Computed values

Crystal & Symmetry & Case & Theory & Electron-phonon coupling constant λ & Electrons' mean free path at 300 K [nm] \\
\hline
Nb2CN & Cmc2_1 & - & PBEsol & 0.386 & 6.209 \\
TiAl7 & P2/m & - & r2SCAN & 0.412 & 9.951 \\
rock-salt HfC & Fm-3m & - & PBEsol & 0.180 & 23.11 \\
Nb2WSi6 & C222 & constrained to the V2WSi6 lattice & r2SCAN & 0.323 & 8.848 \\